Calculated properties

H-covered 4H-SiC(0001) with bilayer steps, band of the C-H stretch of CH bonded to three Si (one mode per cell) at the reacting site before the step H* + H* → H2(g) (at an atom of a step's edge and the lower terrace's nearest (C-H and Si-H); with very narrow terraces), 2.6 nm² cell by rev-vdW-DF2 (remark: not checked against measurements) -> integrated IR absorption intensity per cell, polarised along the surface normal 0.0 km/mol
hydrogen interstitial (H_i) in a-In-Ga-Zn-O with In:Ga:Zn = 2:1:1, site with 1 In neighbours, averaged over 4 sites by HSE06 (remark: a learned potential made the glass; probably too shallow; leaves out levels buried in the valence band) -> filled H KS level vs. CBM, -1 charge state -1.97 eV
free-standing ZrO2 slab (parent phase: polar orthorhombic Pca21, orientation: (111), cation layers: 5), polar axis ∥ c, biaxial strain ε = +1.5%, 1 × (OH⁻ on the +P face, H⁺ on the −P face) added per 47 Å² surface cell by r2SCAN+rVV10 (remark: not checked against measurements) -> average Bader charge per cation in cation layer 1 from the P+ surface 2.65 e, average Bader charge per cation in cation layer 2 from the P+ surface 2.68 e, average Bader charge per cation in cation layer 3 from the P+ surface 2.69 e, average Bader charge per cation in cation layer 4 from the P+ surface 2.68 e, average Bader charge per cation in cation layer 5 from the P+ surface 2.65 e
intact Ge–Ge bond close to the GeO2/Ge(001) interface, 1.1 Å into the Ge from interface 1, total charge 0, reaction: among the atoms of Ge-Ge + NH3, a step that breaks Ge-Ge, Ge-Ge, Ge-N and N-H and forms Ge-H, Ge-N and Ge-H by r2SCAN (remark: one path at one site in one model; not checked against measurements) -> EIS relative to neutral site + NH3(g) -0.20 eV, energy of the reaction-path end point relative to the neutral site and NH3 at infinite separation 2.40 eV
intact O2 molecule in the interstitial space of amorphous In–Ga–Zn oxide (In/Ga/Zn = 2/1/2), at a site beside a void where it rests at charge 0 as a triplet O2 molecule, with O bonded to Zn at 2.35 Å, and O bonded to In at 2.56 Å by HSE06 (remark: a learned potential made the glass; not checked against measurements, and a related check on crystals missed; one site in one model) -> defect correlation energy U_eff 0.17 eV
bixbyite-phase Y2O3(111) after hydroxylation, with 3.1 OH/nm² in bridging positions, surface O atom (bonded to 3 Y, and to Si of the adsorbate; level with the adsorbate-free surface's top heavy atom) beside the adsorbed product of the step O-H* + SiMe3(NMe2) → O-SiMe3* + HNMe2, surface coverage 0.52 nm⁻² by r2SCAN on r2SCAN+rVV10 geometries (remark: the product may have lower forms) -> net Bader charge of the oxygen atom in the ground state -1.59 e, Bader charge on core-ionised O, counting the hole's positive charge -0.91 e
gallium(III) phosphide, Au substituting for Ga, net magnetization 2 μB (q = 0), 1 μB (q = -1) by HSE06 (remark: the spin is unsure) -> mass-weighted lattice relaxation ΔQ between the 0 and -1 charge states 2.34 amu^½ Å, peak atomic displacement for the 0/-1 charge-state pair 0.10 Å
Sc at a (10-12)[1-210] STGB in hcp Ru, dopant on Ru site, 1.46 dopant atoms/nm² by LAK + Landauer transport (remark: the same calculation in r2SCAN missed its lab check on pure metals' clean boundaries; may not be converged) -> solute contribution to the specific grain boundary resistance 0.023 fΩ m², specific resistance (resistance × area) 0.573 fΩ m², average electron reflection coefficient 50.1 %, Landauer conductance per unit cross-sectional area 0.8738 ×10¹⁵ S/m²
vacancy-compensated La-doped Pca2₁ Hf0.5Zr0.5O2, La on 6.25% of cation sites and vacancies on 1.56% of O sites, in-plane lattice fixed to the polar phase's (111) plane at -1% biaxial strain, most stable orientation of this phase, one Hf15Zr15La2O63 special quasirandom structure by HSE06 on r2SCAN+rVV10 geometries (remark: not checked against measurements) -> ΔE vs. polar Pca21 film -0.2 meV per formula unit
amorphous Ga-Zn oxide (Ga:Zn = 1:2), Zn atom (with a share of the trapped electrons; neighbours O at 1.98, 2.04 and 2.04 Å; nearest metal Zn at 2.49 Å; 1.51 Å from the defect) at an O vacancy (charge 0; the missing O was bonded to 4 Zn; nearest metals Zn at 1.5 Å, Zn at 1.5 Å, Zn at 1.8 Å, Ga at 2.9 Å and Zn at 3.0 Å) by HSE06 ΔSCF on r2SCAN geometries (remark: not checked against measurements; a learned potential made the glass) -> Zn 2p chemical shift in binding energy, referenced to the average of all Zn sites in the defect-free film -0.29 eV
breaking of the Si-O bond in a cluster model of SiO2, Si(OH)3-OSiH3, on reaction with HF in the aqueous phase, 1 M etchant, 3 more waters treated explicitly, associative channel by DLPNO-CCSD(T)/CBS//B3LYP-D4 plus ωB97M-V/SMD solvation (remark: this method missed its lab check; the change with temperature is unreliable) -> log10 of the per-bond transition state theory rate in s⁻¹ at 80 °C in 1 M etchant 1.3
α-cristobalite SiO2(101) with a single-silanol density of 4.9 × 10^14 cm⁻², etch step (*O)Si(OH)3 + H2O(g) + H2O(g) → *OH + H2O(g) + Si(OH)4(g) (H2O breaking the last Si-O back bond, with a second H2O as the proton's relay; once the site has reacted with 2 H2O), 1.63 nm² supercell by rev-vdW-DF2//r2SCAN+rVV10 (remark: not checked against measurements) -> E_coads of both molecules before reaction (negative if bound) -1.43 eV, reaction energy at infinite separation of both reactants and products 0.65 eV, ΔE_rxn (separated reactants → separated products, most favourable site found) 0.58 eV, reaction energy with products still adsorbed, relative to the separated reactants -1.12 eV, total desorption energy of both volatile products 1.77 eV